DFT results

| formula | space group | system | functional | remark | surface energy relative to the bulk and H2 molecules [J/m²] |
|---|---|---|---|---|---|
| diamond (C) | - | (111) surface plane, 8.2 Å layer with hydrogen surface passivation | PBEsol | - | -0.920 |
| GeSi3 | Pmn21 | (100) surface, 11.6 Å film, hydrogen-capped | PBEsol | - | 0.217 |
| 3C-SiC(110) surface | F4̄3m | 12.3 Å layer with hydrogen surface passivation | PBEsol | - | -0.042 |
| Sn2GeSi | R3m | (11-20) surface, 6.4 Å film, hydrogen-capped | MACE-MPA-0 (machine-learned potential) | - | 0.302 |
| Ge2Sn | P-3m1 | (11-20) surface, 6.3 Å film, hydrogen-capped | r2SCAN | doubtful: it includes the strain energy of another functional's geometry | 0.365 |
| wurtzite Si₀.₅Ge₀.₅(101̄0) surface | P6₃mc | 6.8 Å layer with hydrogen surface passivation | SCAN | doubtful: it includes the strain energy of another functional's geometry | 0.230 |
| zinc-blende SnC(110) surface | - | 9.0 Å layer with hydrogen surface passivation | r2SCAN | doubtful: it includes the strain energy of another functional's geometry | -0.167 |
| Si | Ia-3 | (001) surface, 13.3 Å film, hydrogen-capped | rev-vdW-DF2 | doubtful: it includes the strain energy of another functional's geometry | 0.224 |